Calculated properties

Compound; Symmetry; Case; Functional; Remark; Result
adsorbed Si2Cl6 on CoSi(100) (mixed Co/Si termination, Co precoverage 20.5 nm⁻²); -; 1.17 nm² cell; rev-vdW-DF2; it may split as it lands; "shortest bond from adsorbate Cl to surface Co 2.40 Å; longest Cl-Si bond length within the adsorbate 2.09 Å; Si-Si bond length within the adsorbate 2.36 Å"
F diffusion along the Σ11 (113)[1-10] symmetric tilt grain boundary in fcc Rh; -; -; DFT (PBEsol); the same calculation in r2SCAN missed its lab check; "energy of the substitutional F above the most stable state of F there 0.00 eV; energy of the pair of substitutional F and a vacancy on Rh sites above the most stable state of F there 1.07 eV; energy of the interstitial F above the most stable state of F there 1.33 eV"
S/Ru(10-10) with 13.1 S atoms nm⁻² adsorbed on the originally clean surface; -; reaction 1/2 S2(g) → S(surface), 0.92 nm² cell; RPBE//r2SCAN+rVV10; "r2SCAN+rVV10 missed its lab check; a rebuilt layer, which a real surface needn't reach; r2SCAN+rVV10's magnetism here may be an artefact"; "mean reaction energy (from zero up to this coverage) -1.82 eV; mean reaction energy (from 8.7 per nm² up to this coverage) -0.09 eV"
rearranged form of amorphous Si3N4 with F and NH; -; one impact of a neutral 5 eV O atom, incident along the normal, on a line that passes 1.77 Å from H 0.7 Å above the top and 1.30 Å from N at the top, slab at 0 K, depths below the host's highest atom, negative above it; r2SCAN molecular dynamics; "the total energy wasn't well conserved; one trajectory, not a mean; a learned potential made the glass"; "kinetic energy of the slab (at 44.6 fs) 3.31 eV; kinetic energy of the slab (at 60.2 fs) 2.87 eV; kinetic energy of the slab (at 86.2 fs) 3.05 eV; kinetic energy of the slab (at 125.1 fs) 2.88 eV; kinetic energy of the slab (at 190.5 fs) 2.65 eV; kinetic energy of the slab (at 231.2 fs) 2.34 eV"
monoclinic zirconia; -; Y–C complex (Y_Zr–C_O), charge -1, on the O site with 4 Zr at 2.15 to 2.27 Å, atom: Y with 6 O at 2.19 to 2.37 Å and 1 C at 2.44 Å, part of the defect; HSE06 ΔSCF on r2SCAN geometries; such values missed their lab check, which had only other elements; core-level Y 3d binding-energy shift (relative to Y on Zr's site at charge -1) 0.06 eV
cyclo-CH2CH2CH2CHCH_ads at the Ir(100) surface; -; -; r2SCAN+rVV10//rev-vdW-DF2; the same calculation in rev-vdW-DF2 missed its lab check; "adsorption energy (negative if bound) -2.15 eV; formation energy (against CH4(g) and H2(g)) 3.27 eV"
one In atom in Mo(111) (substitutional site, top surface layer); -; -; BEEF-vdW on rescaled rev-vdW-DF2 geometries; the same calculation in rev-vdW-DF2 missed its lab check on pure metals; "substitution energy (In taken from gaseous InH3 minus 3/2 H2, Mo returned to solid Mo) -3.27 eV; segregation energy (from the like site 5.2 Å deep, negative if this site is favored) -2.78 eV"
non-crystalline In-Ga oxide of metal composition In:Ga = 2:1; -; "O atom (bonded to 3 In and 1 Ga; 3.35 Å from the defect) at an O vacancy (charge +2; the missing O was bonded to 4 In; nearest metals In at 2.1 Å, In at 2.2 Å, In at 2.4 Å, In at 2.7 Å and In at 3.2 Å)"; r2SCAN meta-GGA; "not checked against measurements; a learned potential made the glass; without the cell's charged background, about 0.2 eV higher per unit of positive charge; with the core hole its sign may differ"; "initial-state O 1s binding-energy shift (relative to its element's mean in the defect-free film) 0.64 eV; initial-state O 1s binding-energy shift (relative to the same atom without the defect) 0.10 eV"
freestanding (111)-oriented HfO2 thin film 6 cation layers thick, cut from the ferroelectric orthorhombic Pca2_1 phase; -; polar axis c, with 1 × (OH⁻ added on the positive face and H⁺ added on the negative face), doped with 1 Al for Hf and 1 interstitial H per 45 Å² cell, dopants in the outermost cation layer at the polarization's positive face; r2SCAN on r2SCAN+rVV10 geometries; not checked against measurements; solution energy (taking up corundum and H2O and giving off monoclinic HfO2) -0.391 eV per Al
gaseous Ga(OH)(Me-amd)2; -; name: bis(N,N'-dimethylacetamidinato)(hydroxo)gallium; G0W0@ωB97X-D3(BJ)//ωB97X-D3(BJ); not checked against measurements; "binding energy of occupied level 8 (counted from the highest, with levels of like energy grouped) 12.3 eV; binding energy of occupied level 9 (counted from the highest, with levels of like energy grouped) 13.5 eV; binding energy of occupied level 10 (counted from the highest, with levels of like energy grouped) 14.0 eV; binding energy of occupied level 11 (counted from the highest, with levels of like energy grouped) 14.3 eV; binding energy of occupied level 12 (counted from the highest, with levels of like energy grouped) 14.4 eV; binding energy of occupied level 13 (counted from the highest, with levels of like energy grouped) 14.6 eV"
NiSi2; Fm-3m; Bi on Si's site, rich limits set by the pure elements or spontaneous vacancies, ignoring other compounds; RPBE on r2SCAN geometries; not checked against measurements; "solution energy (Ni-rich, Bi from bulk Bi) 2.25 eV; solution energy (Si-rich, Bi from bulk Bi) 2.72 eV"
orthorhombic hafnium oxide (HfO2); Pca21, #29; Zr–Ta complex (Zr_Hf–Ta_Hf), charge 0, spin 1/2, about C1 symmetry, nucleus: Hf with 7 O at 2.04 to 2.24 Å, 3.5 Å from the atom with the most spin; HSE06 hybrid DFT; "hardly checked against measurements for such a metal; the electron may be partly the host's own; the isotropic part lacks core polarization"; "isotropic ¹⁷⁷Hf hyperfine coupling a 7.86 MHz; axial ¹⁷⁷Hf hyperfine coupling b (A∥ = a + 2b) 0.26 MHz"
Sb_6 on clean Ge(100)-p(2×2) with buckled dimers; -; unreacted with the surface; DFT (PBEsol); "the same calculation in r2SCAN+rVV10 missed its lab check; may include a change of the surface itself"; energy of the heaped or upright form less the flat-lying form 0.33 eV
Hf(N(CH3)2)4 on the bare (100) surface of NiO; -; coverage 0.73 per nm², intact; r2SCAN+rVV10; no Hubbard U; "net Bader charge on the adsorbate 0.21 e; vacuum level shift on adsorption -0.62 eV; magnitude of the adsorbate's Hirshfeld spin moment 0.02 μB"
tetragonal Al3 Ru2; I4/mmm, #139; vacancy-mediated Sb diffusion, on Al's site, paired with a vacancy of Al; PBEsol on r2SCAN geometries; not checked against measurements; solute-vacancy binding energy (positive if they attract) 0.66 eV
heavily doped InSb (F-43m) with 3.12% substitution of In by Tl ([Tl] = 4.5×10²⁰ cm⁻³); -; periodic array of neutral dopants, at the undoped r2SCAN+rVV10 lattice; r2SCAN meta-GGA; not checked against measurements; "mean linear lattice strain if the cell were freed 0.060 %; linear lattice strain per dopant density 1.34 Å³; calculated change in the band gap from the dopants' lattice strain alone -0.011 eV"